First-principles data

Within HISS, an O vacancy with added F near the interface of Al2O3 on In0.5Ga0.5As(110) (0.3 Å into the amorphous Al2O3 from interface 1, the upper (110) face of In0.5Ga0.5As against Al2O3) (remark: one site in one model; shallow levels aren't counted) is found to have a thermodynamically stable charge state for all Fermi levels in the In₀.₅Ga₀.₅As gap of 1 e.